Crystal & Symmetry & Case & Theory & Result \\
\hline
Co4 La3 Lu1 Sn2 & Amm2 & at 1.5 GPa & GGA-PBEsol & d_max from Sn to its first coordination shell 3.335 Å; volume change -1.768 % \\
Ge1 Si8 Sn3 & Cm & -0.75% uniaxial strain parallel to [001] & r2SCAN meta-GGA & d_max from Sn to its first coordination shell 2.724 Å; mean transverse normal strain 0.137 % \\
Co2 Sn3 Y3 & C2/m & (001) in-plane biaxial strain of -1.5% & r2SCAN meta-GGA & d_max from Sn to its first coordination shell 3.438 Å; out-of-plane strain normal to (001) 1.131 % \\
C1 Ge1 Si6 Sn4 & P1 & (010) in-plane biaxial strain of -1.5% & r2SCAN meta-GGA & d_max from Sn to its first coordination shell 2.637 Å; out-of-plane strain normal to (010) 0.808 % \\
SnGe5Se12 & C2 & +2% uniaxial strain along [100] & r2SCAN meta-GGA & d_max from Sn to its first coordination shell 2.561 Å \\
Cu7 Sn3 & C2/m & +3% uniaxial strain parallel to [001] & r2SCAN meta-GGA & d_max from Sn to its first coordination shell 3.056 Å; mean transverse normal strain -1.480 % \\
Cu3 Pd4 Sn2 & C2/m & (100) in-plane biaxial strain of +1% & r2SCAN meta-GGA & d_max from Sn to its first coordination shell 2.961 Å; out-of-plane strain normal to (100) -0.856 % \\
Cl1 I1 Sn1 & Pnma & +0.5% uniaxial strain parallel to [010] & r2SCAN+rVV10 & d_max from Sn to its first coordination shell 3.079 Å; mean transverse normal strain -0.172 % \\
Cu4ZnHgSn2Se6Te2 & Cm & +3% uniaxial strain along [010] & r2SCAN meta-GGA & d_max from Sn to its first coordination shell 2.796 Å; mean transverse normal strain -0.982 % \\
S2 Sb2 Sn2 Te3 & Cm & (100) in-plane biaxial strain of -3% & r2SCAN meta-GGA & d_max from Sn to its first coordination shell 3.475 Å; out-of-plane strain normal to (100) 0.505 % \\
Se8 Sn2 Ti1 W1 & C2/m & (001) in-plane biaxial strain of -0.5% & r2SCAN meta-GGA & d_max from Sn to its first coordination shell 2.745 Å; out-of-plane strain normal to (001) 0.231 % \\
In5 Sn2 & C2/m & +1.5% uniaxial strain parallel to [100] & r2SCAN meta-GGA & d_max from Sn to its first coordination shell 3.452 Å; mean transverse normal strain -0.475 % \\
Mg1 Se4 Sn2 Sr1 & Cmmm & (100) in-plane biaxial strain of +3% & r2SCAN meta-GGA & d_max from Sn to its first coordination shell 3.069 Å; out-of-plane strain normal to (100) -1.986 % \\
Ge3 Si5 Sn2 & Cm & +1.5% uniaxial strain parallel to [001] & r2SCAN meta-GGA & d_max from Sn to its first coordination shell 2.640 Å; mean transverse normal strain -0.237 % \\
SrSnO₃ (strontium stannate) & Imma & +3.6% uniaxial strain parallel to [010] & HSE06 hybrid DFT & d_max from Sn to its first coordination shell 2.122 Å; mean transverse normal strain -0.823 % \\
C6 Si1 Sn1 & Amm2 & -1% uniaxial strain parallel to [010] & r2SCAN+rVV10 & d_max from Sn to its first coordination shell 2.213 Å; mean transverse normal strain 0.282 % \\
La3 Li2 Sn2 & Immm & (001) in-plane biaxial strain of +1.2% & r2SCAN meta-GGA & d_max from Sn to its first coordination shell 2.750 Å; out-of-plane strain normal to (001) -0.949 % \\
Ge1 Se1 Sn1 Te1 & Pmmm & at 1 GPa & r2SCAN meta-GGA & d_max from Sn to its first coordination shell 2.991 Å; volume change -1.781 % \\
Cd2 Hg3 Sn1 Te6 & Cm & at 6 GPa & r2SCAN meta-GGA & d_max from Sn to its first coordination shell 3.000 Å; volume change -8.934 % \\
Cu2 Ge1 O6 Sn1 & Pmm2 & - & r2SCAN+D3(BJ) & d_max from Sn to its first coordination shell 1.981 Å \\
Pb2SnS3 & Amm2 & - & r2SCAN+rVV10 & d_max from Sn to its first coordination shell 2.532 Å \\
Pb2Cd2SnSe5 & P-1 & at 3 GPa & r2SCAN meta-GGA & d_max from Sn to its first coordination shell 3.029 Å; volume change -4.644 % \\
S3 Se1 Sn2 & C2/m & (001) in-plane biaxial strain of +2% & r2SCAN+D3(BJ) & d_max from Sn to its first coordination shell 2.699 Å; out-of-plane strain normal to (001) -1.227 % \\
F2 H18 N2 Pd1 Sn6 & C2/m & at 3 GPa & r2SCAN+rVV10 & d_max from Sn to its first coordination shell 1.712 Å; volume change -21.09 % \\